Calculated properties

Within optB86b-vdW on r2SCAN geometries, Cu diffusion via vacancies in cubic Ag (metallic silver) in No. 225 (on the Ag sublattice, in a pair with one Ag vacancy) (remark: not checked against measurements) is found to have a 3D migration barrier of 0.64 eV, a peak energy of the highest impurity–vacancy exchange step, measured from the most strongly bound impurity–vacancy pair of 0.64 eV and a vacancy–solute binding energy, positive for attraction of 0.01 eV. Diffusion of interstitial Cr in hexagonal TaSi$_2$ (tantalum disilicide) in No. 180 was studied in PBEsol on r2SCAN geometries (remark: not checked against measurements; a lower path may be missing), where its activation energy for migration in the [001] direction equals 1.85 eV, its 3D migration barrier equals 2.18 eV and its highest saddle-point energy along the Cr diffusion path relative to bulk Cr equals 4.83 eV. Within DD-PBE0, diffusion of the pair of substitutional As and a vacancy on Si sites along the Σ9 (221)[1-10] symmetric tilt grain boundary in diamond-cubic Si (q = 0) (remark: not checked against measurements; the saddle's electronic state is unsure) is found to have an energy barrier to migration along [1$\bar{1}$0] of 1.42 eV, an excess migration barrier over bulk for the easiest direction of 0.31 eV and a migration barrier in the easiest direction minus the bulk's, plus the segregation energy of -0.21 eV. Within RPBE on r2SCAN geometries, Cr diffusion via vacancies in hexagonal NbB$_2$ (niobium diboride) in No. 191 (on the Nb sublattice, in a pair with one Nb vacancy) (remark: not checked against measurements; activation energies built on it missed their lab check) is found to have an activation energy for migration within the (001) plane of 5.12 eV, an upper bound on the migration barrier for three-dimensional diffusion of 7.85 eV and a peak energy of the highest impurity–vacancy exchange step, measured from the most strongly bound impurity–vacancy pair of 2.80 eV. Within r2SCAN, the Si vacancy on Si/W-terminated C11b WSi2(103) (ideal cut) (remark: this method missed its lab check on pure metals' adatoms; this ideal face wouldn't be stable in equilibrium) is found to have a migration energy barrier in the [010] direction of 0.80 eV and an activation energy for migration across [010] of 1.57 eV. Within r2SCAN, Sn migration by the vacancy mechanism in Hf in P63/mmc (on Hf's site, paired with a vacancy of Hf) (remark: not checked against measurements) is found to have an activation energy for migration within the (001) plane of 1.05 eV, an upper bound on the migration barrier for three-dimensional diffusion of 1.21 eV, a peak energy of the highest impurity–vacancy exchange step, measured from the most strongly bound impurity–vacancy pair of 0.90 eV and a vacancy–solute binding energy, positive for attraction of 0.18 eV. Diffusion of interstitial Cr in trigonal W$_2$C (tungsten hemicarbide) in No. 162 was studied in PBEsol on r2SCAN geometries (remark: not checked against measurements), where its activation energy for migration within the (001) plane equals 1.17 eV, its 3D migration barrier equals 1.85 eV and its highest saddle-point energy along the Cr diffusion path relative to bulk Cr equals 5.22 eV. Within r2SCAN, diffusion of interstitial Zn in hexagonal Ti$_2$AlN in No. 194 (remark: not checked against measurements) is found to have an activation energy for migration within the (001) plane of 0.39 eV, an upper bound on the migration barrier for three-dimensional diffusion of 6.91 eV and a highest saddle-point energy along the Zn diffusion path relative to bulk Zn of 1.93 eV. Si diffusion via vacancies in orthorhombic TiSi (titanium monosilicide) in No. 62 (self-diffusion, lattice parameters b < c < a) was studied in PBEsol on r2SCAN geometries (remark: not checked against measurements; activation energies built on it missed their lab check), where its 3D migration barrier equals 2.80 eV. Diffusion of interstitial Ir in hexagonal V$_2$AlC (vanadium aluminium carbide) in No. 194 was studied in r2SCAN (remark: not checked against measurements), where its activation energy for migration within the (001) plane equals 0.17 eV, its upper bound on the migration barrier for three-dimensional diffusion equals 6.13 eV and its highest saddle-point energy along the Ir diffusion path relative to bulk Ir equals 2.49 eV. Cr diffusion via vacancies in orthorhombic Mo$_2$C (molybdenum hemicarbide) in No. 60 (substituting for Mo, with an Mo vacancy partner, cell setting a < c < b) was studied in PBEsol on r2SCAN geometries (remark: not checked against measurements; activation energies built on it missed their lab check), where its activation energy for migration in the [100] direction equals 2.80 eV, its upper estimate of the hopping barrier for two-dimensional migration within the (010) plane equals 2.81 eV, its upper bound on the migration barrier for three-dimensional diffusion equals 2.85 eV and its peak energy of the highest impurity–vacancy exchange step, measured from the most strongly bound impurity–vacancy pair equals 2.53 eV. Within r2SCAN, diffusion of the interstitial C along the Σ11 (113)[1-10] symmetric tilt grain boundary in fluorite NiSi2 (remark: not checked against measurements; some host atoms leave their sites in the lowest form) is found to have an energy barrier to migration along [1$\bar{1}$0] of 1.71 eV, an energy barrier to migration along [33$\bar{2}$] of 1.89 eV, an excess migration barrier over bulk for the easiest direction of 1.15 eV and a migration barrier in the easiest direction minus the bulk's, plus the segregation energy of -1.03 eV.